According to Boltzmann equation in the hybrid HSE06, ordered Mg0.2Zn0.8Ag [P4/mmm] has a mean width of the phonons, as a share of their frequency, in HSE06 at 300 K of 8.8 %.
At the HSE level, As1 Mg1 P1 Sn1 [I212121] shows a computed band gap of 1.7 eV.
At the r2SCAN+U with independent particles and r2SCAN+U's gap, at long wavelengths level, Ba1 Co2 O8 P2 [P-3] (gap: own, wavelength: 589, thickness: 500) shows a long-wave refractive index by independent particles of 1.658 and a long-wave birefringence by independent particles of 0.015.
At the r²SCAN level, Ni6 Si6 Zr1 [P6/mmm] shows a volume of 12 Å³/atom.
According to r²SCAN, the O7 Ru2 Y2 (211) surface [Fd-3m] has a surface energy of 1.8 J/m2.
At the r2SCAN+rVV10 level, V5Cr [Cmmm] shows a width of the hyperbolic range of photon energy of 0.00 eV, a chroma C* of 2, a lightness L* of 78, a redness a* of -1, a yellowness b* of 1 and a least plasma energy over polarisations of 5.97 eV.
At the r2SCAN+U level, Cr2GeTeO8 [Cmmm] shows a density of 5.88 g/cm³ and an energy above competing phases of 39 meV/atom.
At the the Bethe-Salpeter equation for an X-ray absorption spectrum (on r2SCAN's bands) level, Ba3Ge2B6O16 [P-1] shows a cross-section at the first peak of the O K edge by the Bethe-Salpeter equation of 1.59 Mb.
According to r²SCAN, InGaSnO5 [P2/m] has a volume of 13 Å³/atom.
At the Meep, on r2SCAN level, Co1 Cu1 Fe2 [I4/mmm] shows a wire-grid extinction ratio at 193 nm of 13.0 dB and a wire-grid transmittance at 193 nm of 26 %.
According to r²SCAN, ZnSnNb2O8 [C2/c] has an electronic permittivity by r2SCAN of 4.96.
According to HSE, Mo1 Na3 O4 [Pmn21] (temperature: 300) (remark: without scattering by spins, k-mesh untested) has a lattice thermal conductivity in its best direction at 300 K by the Boltzmann equation in HSE06 of 4.04 W/(m K), a mean lattice thermal conductivity with one isotope of each element at 300 K by the Boltzmann equation in HSE06 of 3.67 W/(m K), a lattice thermal conductivity along a at 300 K by the Boltzmann equation in HSE06 of 4.04 W/(m K), a lattice thermal conductivity along b at 300 K by the Boltzmann equation in HSE06 of 2.98 W/(m K) and a lattice thermal conductivity along c at 300 K by the Boltzmann equation in HSE06 of 3.92 W/(m K).